DFT results

GGA-PBEsol predicts that HfO₂ in the polar orthorhombic Pca2_1 phase (film constrained in plane to the (111) net of the polar phase, biaxially strained by -3%, in its own energetically favored orientation) (remark: not checked against measurements) has an energy relative to the polar Pca21 film of -0.8 meV per formula unit.
r2SCAN+rVV10//rev-vdW-DF2 gives adsorbed N₂ on Mo(111) (remark: the same calculation in rev-vdW-DF2 missed its lab check) an adsorption energy (negative if bound) of -1.54 eV and a formation energy (against NH3(g) and H2(g)) of 0.44 eV.
r2SCAN+rVV10 predicts that the etch step (*O)SiF3 + H2O(g) → *OH + SiF3(OH)(g) (H2O breaking the last Si-O back bond; once the site has reacted with 1 HF) on amorphous SiO₂ surface bearing 4.1 OH per square nanometre (reactant-state bonds at one Si centre: r(Si–F) = 1.56/1.57/1.57 Å, r(Si–O) = 1.59 Å, cell area = 1.45 nm²) (remark: one patch of a glass that a learned potential made; one site of one small amorphous model; the surface is metastable, as it has a lower form) has a Si-O distance at the transition state (a bond that the reaction forms) of 1.68 Å, a O-H distance at the transition state (a bond that the reaction forms) of 1.26 Å, a O-H distance at the transition state (a bond that the reaction breaks) of 1.16 Å, a Si-O distance at the transition state (a bond that the reaction breaks) of 2.02 Å and a lower bound on the transition state's imaginary frequency of 1036 cm-1.
r2SCAN-D4//ωB97X-D3(BJ) predicts that gaseous Zn(OH)(iPr-amd) (name: (N,N'-diisopropylacetamidinato)(hydroxo)zinc) (remark: not checked against measurements) has a vertical ionization energy of 7.39 eV and an adiabatic ionization energy of 7.19 eV.